Computed values

r2SCAN+rVV10 predicts that tetragonal Bi2CaRb2Yb (#115) has a mean electron mass of 0.42 electron masses.
r2SCAN+rVV10 predicts that monoclinic C12H20Ge2O2 (#14) has a mean electron mass of 15.00 electron masses.
r2SCAN+U gives trigonal BaF9Ni2Rb3 (#164) a mean electron mass of 18.00 electron masses.
r2SCAN predicts that monoclinic Cr3NaS5 (#12) has a mean electron mass of 2.30 electron masses.